Computed values

Q: What does r2SCAN+rVV10 give for a surface Ir atom (bonded to H and 9 Ir; 1.2 Å below the adsorbate-free surface's top heavy atom) beside intact adsorbed SiMe3(NMe2) on Ir(111), with a quarter layer of O in fcc hollows (2×2) (coverage 0.98 per nm²) (remark: at best metastable, as a reacted form is lower)?
A: The Ir–H bond length is 1.79 Å, the length of the shortest iridium–iridium bond is 2.70 Å and the longest Ir-Ir bond distance is 2.72 Å.